At the r2SCAN+rVV10 level, cobaltic chloride in C2/m shows a median energy of optical excitations of 4.059 eV.

At the DFT (r2SCAN) level, PbHg2Zn3Se6 in Pmm2 (in the unit cell of CdHg2Zn3Se6) shows a median energy of optical excitations of 4.610 eV.

According to DFT (PBEsol), Ac2HfN2Se2 in I4/mmm (in the unit cell of Ac2HfN2S2) has a median energy of optical excitations of 5.100 eV.

At the DFT (PBEsol) level, Cs2AlGaC4O12 in P-1 (-2% uniaxial strain along [100]) shows a median energy of optical excitations of 12.02 eV, a strain energy of 2.237 meV atom⁻¹ and a uniaxial normal stress (compression negative) of -2.489 GPa.

According to HSE06+BSE, BNH5Cl in Cmc2_1 has a median energy of optical excitations of 9.181 eV.

According to WC, InAl3As3P in Amm2 (+4.5% shear strain between [100] and [001]) has a median energy of optical excitations of 4.107 eV.

At the G0W0+BSE level, Ba2BiTaO6 in C2/m (+0.75% uniaxial strain along [001]) shows a median energy of optical excitations of 6.513 eV.

At the DFT (r2SCAN) level, kesterite Cu2ZnGeS4 in I-4 (-3% uniaxial strain along [110], other dimensions held) shows a median energy of optical excitations of 5.252 eV, a strain energy of 8.105 meV atom⁻¹ and a uniaxial normal stress (compression negative) of -4.563 GPa.